Calculated properties

the Zn-doped Σ5 (001) twist grain boundary of bcc Mo (substituting for Mo, 2.01 solute atoms per nm²) was studied in DFT-r2SCAN, where its minimum Zn-Mo distance equals 2.56 Å, its zinc solute charge by Bader partitioning equals -0.34 e and its solute-induced expansion normal to the boundary (relative to the clean boundary) equals -0.03 Å.